First-principles data

r²SCAN gives thorium orthosilicate (space group #141) (temperature: 600) a maximum directional lattice thermal conductivity at 600 K from the Boltzmann transport equation with r2SCAN of 8.64 W/m-K, a κL (avg., isotopically pure, 600 K, r2SCAN-BTE) of 7.47 W/m-K, a four-phonon contribution to the total scattering rate of heat-carrying phonons at 600 K (BTE, r2SCAN) of 8 % and a MFP below which phonons contribute 50% of κ_lat at 600 K (r²SCAN, BTE) of 39.3 nm. r2SCAN+rVV10 predicts that Ba2CaLaSb3 (space group #158) (temperature: 600) has a maximum directional lattice thermal conductivity at 600 K from the Boltzmann transport equation with r2SCAN of 0.58 W/m-K, a κL (avg., isotopically pure, 600 K, r2SCAN-BTE) of 0.46 W/m-K, a four-phonon contribution to the total scattering rate of heat-carrying phonons at 600 K (BTE, r2SCAN) of 13 %, a MFP below which phonons contribute 50% of κ_lat at 600 K (r²SCAN, BTE) of 10.6 nm, a κL along a at 600 K (BTE, r2SCAN) of 0.39 W/m-K and a b-axis κl at T = 600 K obtained by solving the BTE with the r²SCAN functional of 0.39 W/m-K. r²SCAN gives zirconium germanate (space group #141) (temperature: 600) a maximum directional lattice thermal conductivity at 600 K from the Boltzmann transport equation with r2SCAN of 7.64 W/m-K, a lattice thermal conductivity along the least conductive direction at 600 K (BTE, r2SCAN) of 6.50 W/m-K, an anisotropy factor κ_lat(max)/κ_lat(min) at T = 600 K from the BTE with the r2SCAN meta-GGA of 1.18, a κL (avg., isotopically pure, 600 K, r2SCAN-BTE) of 6.92 W/m-K, an average relative linewidth ⟨Γ/ω⟩ at 600 K from the r2SCAN phonon Boltzmann equation of 3.0 % and a MFP below which phonons contribute 50% of κ_lat at 600 K (r²SCAN, BTE) of 14.2 nm.